Computed values

When K2NaUI6 (space group Fm-3m) is calculated with DFT-PBEsol, the magnetic moment is 0.30 Bohr magnetons per atom.